Q: What does PBEsol ΔSCF on r2SCAN+rVV10 geometries give for an O atom (bonded to C and Ti, and to Ru of the surface) of intact adsorbed Ti(OMe)4 on clean RuAl(110) (1.00 nm⁻² coverage) (remark: not checked against measurements)?
A: The core-level O 1s binding-energy shift (relative to O bonded to C and Ti in gaseous Ti(OMe)4, after adding the adsorbate-free surface's work function) is -0.88 eV.